Computed values

Within LDA on r2SCAN+rVV10 geometries, an unsupported 6-cation-layer (111) slab cleaved from ferroelectric o-HfO2 (Pca21) (polar axis c, with 1 × (OH⁻ added on the positive face and H⁺ added on the negative face), doped with 2 N for O and 1 O vacancy per 45 Å² cell, dopants in the outermost cation layer at the polarization's positive face) (remark: not checked against measurements; includes a lasting rearrangement of the host) is found to have an E_sol (NH3 in, H2O out) of 2.135 eV per N.
cubic BN (F-43m) with a 6.25% S fraction on the N sublattice (5.3×10²¹ cm⁻³) (non-SOC calculation, ordered array of neutral impurities, host at its undoped r2SCAN lattice constants) was studied in HSE06 on r2SCAN geometries (remark: this method missed its lab check; the Fermi level is uncertain), where its height of the Fermi level above the valence band top equals 6.282 eV.
COOH adsorbed on Ir(211) precovered with 9.1 CO per nm² (1.09 nm² cell) was studied in rev-vdW-DF2, where its q_ads (Bader) equals -0.25 e, its adsorption-induced work function change equals -0.28 eV and its maximum harmonic vibrational wavenumber of the adsorbate equals 3480 cm⁻¹.
Within RPBE//rev-vdW-DF2, MoOCl4(ads) → MoOCl3(ads) + Cl(ads) on Si-terminated Mo3Si(110) at an Cl precoverage of 7.4 nm⁻² (surface cell area 1.35 nm²) (remark: the layer rearranges into a higher form than its reference, and a lower one may exist; only an estimate, as no saddle converged; the reactant is unbound in this method, so this means little) is found to have an E_a from the adsorbed reactant of 2.75 eV.